crystal  theory  common logarithm of the number of holes per cubic centimeter  acceptor binding energy [eV]  supersaturation in energy terms [eV]
4H polytype of SiC containing 10^20.3 Al dopant atoms/cm³ after growth at 1800 °C with anion share 1  VASP (PBEsol with hybrid band edges)  17.76  0.354  0.323